crystal  space group  case  theory  remark  result
ScBi₃O₆  R-3  point defect Mg_Sc, 3a site (0, 0, 0), most favorable growth conditions for the defect  r2SCAN with HSE06 band edges  -  formation energy with Fermi level at valence band top (charge -1) 1.16 eV
Ga₂ZnS₄  P-42m  point defect Si_Ga  r2SCAN with HSE06 band edges  further charges may be stable  unpaired electrons (charge +1) 0.00; unpaired electrons (charge 0) 1
Ta₇AlN₈  Fm-3m  -  DFT-r2SCAN  -  volume 10 Å³ per atom
ordered ZnGe₀.₅Si₀.₅P₂  I-4  point defect C_P  r2SCAN with HSE06 band edges  -  transition level above valence band (0/-1) 0.04 eV; transition level below conduction band (0/-1) 1.85 eV
wurtzite GaN  P63mc  Li on Ga's site next to Mg on Ga's site  DFT-HSE06  -  binding energy (positive if they attract) (Li_Ga(0) + Mg_Ga(-1) → Li_Ga–Mg_Ga(-1)) 0.21 eV; binding energy (positive if they attract) (Li_Ga(-1) + Mg_Ga(-1) → Li_Ga–Mg_Ga(-2)) -0.19 eV; binding energy (positive if they attract) (Li_Ga(-2) + Mg_Ga(-1) → Li_Ga–Mg_Ga(-3)) -1.00 eV
ZnBeTe2  Pmn21  Ho on Zn's site, in the growth that favours it most  r2SCAN+rVV10 with HSE06 band edges  further charges may be stable  formation energy with Fermi level at valence band top (charge +1) 1.15 eV; formation energy with Fermi level at valence band top (charge -1) 5.05 eV; formation energy with Fermi level at valence band top (charge -2) 7.51 eV; formation energy with Fermi level at valence band top (charge -3) 10.67 eV
Al₄Bi₂O₉  Pbam  point defect N_O, at (x, y, z) = (0.14, 0.07, 0), Wyckoff 4g  r2SCAN with HSE06 band edges  further charges may be stable  unpaired electrons (charge +2) 1; unpaired electrons (charge 0) 1; unpaired electrons (charge -1) 0.00
ordered ZrTe₁.₅Se₀.₅  P-3m1  -  r2SCAN+rVV10  -  exfoliation energy 19.9 meV/Å²; exfoliation energy 89 meV/atom; layer work function 5.04 eV; layer thickness between outermost nuclei 3.62 Å; layer strain when freed 0.0 %